MgLaPdAg intermetallic [#160] / SevenNet-0 (machine-learned potential) / formation energy: -0.54 eV/atom
PtTiCuAl [P42/mmc] / HSE06 (remark: doubtful) / formation energy: -0.66 eV/atom